{"formula": "InAl3As3P", "sg": "Amm2", "xc": "DFT (PBEsol)", "calculated lowest direct band-gap energy E_dir [eV]": 1.059}